Computed values

MoMgO (P4/mmm, tetragonal) / DFT-r2SCAN / calculated bandgap energy 0.0 eV
Pb8CuPd8CoZr8 (P-42m, tetragonal) / DFT-r2SCAN / site magnetic moment (max.) 1.82 μ_B / saturation magnetization 0.00 T / magnitude of the spin polarisation of the Fermi-level density of states 0.00 % / ferromagnetic stabilization energy relative to the lowest competing magnetic order -8.3 meV per magnetic atom
RuLaSiO5 (P2_12_12_1, orthorhombic) / DFT-r2SCAN (remark: the magnetic order is undecided) / total magnetic moment per atom 0.1 μ_B/atom
MgCs6Ge8 (Pnnm, orthorhombic) / DFT-HSE06 / total magnetic moment per atom 0.0 μ_B/atom